Calculations on a MgAuSb(111) slab [P4/nmm, No. 129] with r2SCAN+rVV10 yield a work function of 4.5 eV.
With HSE06 hybrid DFT, we obtain for cesium hexachlorobismuthate(III) [P2<sub>1</sub>/c, No. 14] a calculated band gap of 5.1 eV.
With band alignment in G0W0 (on r2SCAN's bands), we obtain for a Mo<sub>2</sub>O<sub>5</sub>Cl<sub>2</sub>(001) slab [P-1, No. 2] an ionisation energy by G0W0 of 9.38 eV and an electron affinity by G0W0 of 6.19 eV.
Calculations on ZnTe with 5% MgTe, doped with 10^18 cm⁻³ As, grown at 500 °C with anion share 0.25 and 10^−1 bar of hydrogen, annealed at 450 °C with VASP (PBEsol) (remark: an upper limit) yield a log10 of the compensating charge per cm³ of 12.